Compound	Symmetry	Case	Theory	Remark	Electron effective mass [m_e]
YAl2InN4	P2/m	-	PBEsol	-	0.31
HgMg3Zn2S4Se2	Cm	-	r2SCAN	-	0.21
In2AlGaO6	Cm	-	LDA	-	0.23
ZrO2	P42/nmc	-	PBEsol	-	0.76
Al5GaAs2Sb4	C2	-	LDA	doubtful	0.12
Cs4Pb4BrCl11	Pm	-	MS2	-	0.86
GaAl4P5	I-4m2	-	PBE	doubtful	0.35
3R-MoSe2	R3m	atomically thin sheet, number of layers: 2	rVV10	-	0.68